1. HfN [P63/mmc], (10-10) surface, 8.2 Å film: GGA-PBEsol (remark: doubtful: it includes the strain energy of another functional's geometry) specific surface energy 2.42 J/m2
2. (11-20) trigonal InGa2As3 surface [P3m1, no. 156], slab thickness = 4.2 Å: WC (remark: doubtful: it includes the strain energy of another functional's geometry) specific surface energy 0.50 J/m2
3. (100) orthorhombic ordered Ga0.4Al0.6As0.2Sb0.8 surface [Imm2, no. 44], slab thickness = 8.7 Å: PET-OMAD-S (machine-learned potential) specific surface energy 0.58 J/m2
4. (001) rock salt strontium sulfide surface [Fm-3m, no. 225], slab thickness = 14.9 Å: r²SCAN (remark: doubtful: it includes the strain energy of another functional's geometry) specific surface energy 0.45 J/m2
5. (110) rock salt lithium chloride surface [Fm-3m, no. 225], slab thickness = 7.2 Å: r²SCAN specific surface energy 0.37 J/m2
6. AuCuSn2 [Pnnm], (010) surface, 14.6 Å film: optB88-vdW (remark: doubtful: it includes the strain energy of another functional's geometry) specific surface energy 0.76 J/m2
7. (0001) trigonal potassium oxide surface [P-3, no. 147], slab thickness = 13.6 Å: GGA-PBE specific surface energy 0.00 J/m2
8. (10-10) trigonal AgCu2 surface [P-3m1, no. 164], slab thickness = 9.3 Å: EAM (force field) specific surface energy 1.10 J/m2
9. SnGeSb2 [R3m], (11-20) surface, 9.7 Å film: GGA-PBEsol specific surface energy 0.39 J/m2
10. (110) B2 TiZn surface, slab thickness = 8.8 Å: WC (remark: doubtful: it includes the strain energy of another functional's geometry) specific surface energy 2.08 J/m2
11. (100) β-tin surface, slab thickness = 8.7 Å: PBE+SOC (remark: doubtful: it includes the strain energy of another functional's geometry) specific surface energy 0.42 J/m2; vs experiment: Sn (I41/amd): mean surface energy = 0.69 J/m²
12. (11-20) rhombohedral magnesium metasilicate surface [R3c, no. 161], slab thickness = 9.7 Å: GGA-PBEsol specific surface energy 1.43 J/m2
13. (110) tetragonal TiReFeCo surface [P4mm, no. 99], slab thickness = 8.3 Å: PET-OMat-S (machine-learned potential) specific surface energy 2.27 J/m2
14. (10-10) rhombohedral PbSnS2 surface [R-3m, no. 166], slab thickness = 8.3 Å: GGA-PBE (remark: doubtful: it includes the strain energy of another functional's geometry) specific surface energy 0.42 J/m2
15. (100) orthorhombic Ga3AsSb2 surface [Imm2, no. 44], slab thickness = 4.3 Å: PET-MAD-S 1.6 (machine-learned potential) specific surface energy 0.49 J/m2
16. (001) orthorhombic ordered Mg0.6Zn0.4O surface [Immm, no. 71], slab thickness = 7.5 Å: WC (remark: doubtful: it includes the strain energy of another functional's geometry) specific surface energy 2.17 J/m2